Computed values

[HSE06 ΔSCF on r2SCAN+rVV10 geometries] amorphous SiO2 with 4.1 OH per nm², C atom (in C5H9N2, which has no bond to the surface; bonded to 3 H and N; one of 2 alike) of reacted 1,3-dimethylimidazol-2-ylidene (turned into C5H9N2 (with H from the slab, with no bond to the surface)), coverage 0.69 per nm² (remark: not checked against measurements; one small patch, and a learned potential made the glass; the surface is metastable, as it has a lower form; other products may be lower): core-level C 1s binding-energy shift (relative to C bonded to 3 H and N in gaseous IMe) = 0.48 eV